* Hg3ZnS2Se2 (Cmm2): DFT-HSE06 calculated smallest direct gap 0.661 eV